At the PBEsol on r2SCAN+rVV10 geometries level, the 8-formula-unit anatase TiO2 cell containing 2 Sc_Ti and 2 F_O (lowest arrangement found, stress-free, space group C2/m, the ideal anatase cell's axes a ≤ b) (remark: not checked against measurements) shows a site-averaged aa component of the Sc Born effective charge tensor of 3.92 e, an average Born dynamical charge of Sc along b of 4.53 e, a Born effective charge along c averaged over all Sc ions of 4.77 e, a site-averaged aa component of the Ti Born effective charge tensor of 5.77 e, an average Born dynamical charge of Ti along b of 6.23 e and a Born effective charge along c averaged over all Ti ions of 4.65 e.
According to PBEsol, TiO2:Sc (rutile, 4 Sc_Ti + 2 V_O in 8 f.u.) (lowest arrangement found, stress-free, space group P1, the ideal rutile cell's axes a ≤ b) (remark: not checked against measurements; the rutile cell is probably only metastable) has a site-averaged aa component of the Sc Born effective charge tensor of 3.53 e, an average Born dynamical charge of Sc along b of 4.11 e, a Born effective charge along c averaged over all Sc ions of 4.34 e, a site-averaged aa component of the Ti Born effective charge tensor of 4.84 e, an average Born dynamical charge of Ti along b of 5.25 e and a Born effective charge along c averaged over all Ti ions of 5.15 e.
According to PBEsol on r2SCAN+rVV10 geometries, anatase TiO2 co-doped with 1 Sc and 1 V on Ti sites per 16 formula units (lowest arrangement found, stress-free, space group P1, the ideal anatase cell's axes a ≤ b) (remark: not checked against measurements) has a site-averaged aa component of the Sc Born effective charge tensor of 4.71 e, an average Born dynamical charge of Sc along b of 4.19 e, a Born effective charge along c averaged over all Sc ions of 4.19 e, a site-averaged aa component of the O Born effective charge tensor of -3.18 e, an average Born dynamical charge of O along b of -3.09 e and a Born effective charge along c averaged over all O ions of -2.81 e.